First-principles data

We ran PBEsol on ordered CsGeCl1.5Br1.5 (space group Cm, No. 8) ((001)-plane biaxial strain: +1.2%) and found that its hole mass (harmonic mean over directions) is 0.041 m_e.
When TaVO5 (space group P21/m, No. 11) ((001)-plane biaxial strain: +1.2%) is calculated with PBE+D3(BJ) (remark: doubtful), the hole mass (harmonic mean over directions) is 2.384 m_e.